According to r²SCAN, hydrogen in an interstitial position paired with a tellurium-on-phosphorus substitution in 3C-gallium monophosphide (charge 0, C3v symmetry, local vibrational mode: the 2nd highest of 2, a bend or wag of H across its bond to Ga, 2-fold degenerate) (remark: the cell may be too small) has a harmonic frequency shift on replacing the defect's hydrogen with deuterium of -228.6 1/cm and a harmonic isotopic frequency ratio ω_H/ωD (D substituted for the H atom of the defect) of 1.391.
At the ωB97X-D3(BJ) level, gaseous RhOCl(PF3)2 (remark: a species has a lower, rearranged form) shows a dipole moment of 1.02 D.
At the PBE0-D3(BJ)/SMD//B3LYP-D4 level, the wet-etch step in which H₃PO₄ in water breaks the Zr-O bond of the ZrO₂ cluster model ZrF₃-OZr(OH)₃ (3 further explicit waters, etchant at 1 mol/L, a second alternative to the lowest path found, a path on which the metal first binds the new group) (remark: this method missed its lab check; the metal has fewer neighbors than in many solids, so may react far more easily than its film; the metal may hold too few waters; ωB97M-V's barriers on metals are below measured ones; forms with a further bridge, which can be much lower, were left out) shows a largest free energy barrier at 25 °C measured from the reactants or any preceding minimum of 38.6 kJ mol⁻¹.
According to r²SCAN, a Zn atom (bonded to 4 O; 3.97 Å from the defect) at interstitial H (charge -1; as H on metal; nearest metals Zn at 1.7 Å, Zn at 1.7 Å, Zn at 1.9 Å, Zn at 3.1 Å and Zn at 3.2 Å) in amorphous In-Zn oxide (In:Zn = 1:5) (remark: not checked against measurements; a learned potential made the glass; usually not the lowest form at this charge; without the cell's charged background, about 0.2 eV higher per unit of positive charge; with the core hole its sign may differ) has a Zn 1s XPS binding energy shift (initial-state approximation) referenced to the mean of all Zn sites in the defect-free film of 0.21 eV and an initial-state zinc 1s core-electron binding energy minus that of the same atom without the defect of 0.23 eV.
At the r2SCAN on HSE06 geometries level, Mg on Hf's site next to Ta on Hf's site in HfZrO4 [Pc] (polar orthorhombic phase, Hf and Zr in alternate (001) planes, charge -2, spin 1/2, about C1 symmetry, nucleus: Mg with 6 O at 2.07 to 2.30 Å, part of the defect, 3.59 Å from the atom with the most spin) (remark: the sign means little, as η is near 1) shows a ²⁵Mg quadrupolar coupling constant CQ of -5.08 MHz.
According to one-shot HSE06 on r2SCAN+rVV10 orbitals and geometries, a slab model of the orthorhombic Pca21 ZrO₂ (100) surface (free-standing, 6 cation layers) (P ∥ c, 1 × (O → 2 Cl) per face, 26 Å² cell) (remark: not checked against measurements; the bare film is only metastable) has an oxygen-to-chlorine substitution energy of the bare film per O replaced by 2 Cl (reactant HCl, byproduct H₂O, negative if favorable) of -0.699 eV and a ΔIP vs. bare film (bulk VBM reference, mean of both surfaces) of 0.75 eV.
At the DD-PBE0 on HSE06 geometries level, an arsenic-on-germanium substitution paired with an arsenic-on-germanium substitution in argutite (germanium(IV) oxide) (charge +1, spin 1/2, about C2v symmetry, nucleus: As with 6 O at 1.81 to 1.87 Å, part of the defect, 2.95 Å from the atom with the most spin) (remark: this charge is never the stable one) shows a CQ(⁷⁵As) of 42.0 MHz and an integrated spin magnetization in the atom's Voronoi volume of 0.016 electrons.
According to HSE06 on r2SCAN geometries, an In atom (neighbours O at 2.14, 2.21, 2.21, 2.21, 2.28 and 2.29 Å; nearest metal Ga at 3.05 Å; 3.4 Å from the defect) at interstitial H (charge +1; as a hydroxyl; nearest metals Zn at 2.3 Å, Ga at 2.5 Å, In at 2.6 Å, In at 3.4 Å and In at 3.4 Å) in amorphous In-Ga-Zn-O (In:Ga:Zn = 4:1:1) (remark: such values missed their lab check, which had only other elements; a learned potential made the glass; includes a lasting rearrangement of the glass) has a C_Q(¹¹⁵In) of 214 MHz and an EFG asymmetry parameter η of 0.82.